HSE06 gives an O vacancy holding one H (charge 0; as H on metal; the missing O was bonded to 3 In and 1 Zn; nearest metals In at 2.1 Å, Zn at 2.3 Å, In at 2.5 Å, In at 2.8 Å and Ga at 3.0 Å) in InGaZnO4 in the amorphous phase (remark: not checked against measurements; a learned potential made the glass) an energy of charge state q minus the mean energy of states q−1 and q+1 (q is never stable when positive) of 1.32 eV.